First-principles data

DFT-r2SCAN run on B5F3O7Sr [Cmc21], at 600 K finished: frequency below which heat is carried (50%) = 81 cm-1
DFT-r2SCAN run on Zn0.875Ru0.125O [P63mc], random alloy finished: mean sizes of spin moments in atomic spheres (Ru) = 1.81 μB
r2SCAN with spin–orbit coupling run on CoLaP [I41md] finished: orbital moments (spins along c, La) = -0.015 μB, orbital moments (spins along a, La) = -0.016 μB
DD-RSH-CAM run on zinc-blende Ge0.5Si0.5, Er atom occupying a Si lattice site (Er_Si) (remark: 4f levels left out) finished: transition level above valence band (+1/0) = 0.16 eV, transition level below conduction band (+1/0) = 0.85 eV, transition level above valence band (0/-1) = 0.34 eV, transition level below conduction band (0/-1) = 0.66 eV
r2SCAN with spin–orbit coupling run on AgPd9Pt2 [P4/mmm] finished: magnetic anisotropy field = 14 T
DFT-r2SCAN run on Au2BaLa [P4/mmm], 197Au Mössbauer spectroscopy finished: quadrupole splitting (Au) = -0.97 mm/s, field gradient Vzz (Au) = -9.16 ×10²¹ V/m², field gradient's asymmetry (Au) = 0.00
DFT-r2SCAN run on AuGeLaZn2 [Imm2] finished: field gradient Vzz (Au) = 11.9 ×10²¹ V/m², field gradient's asymmetry (Au) = 0.99
r2SCAN+rVV10 run on CaAg2F6 [P-1] finished: hole mass (along a) = 2.4 m_e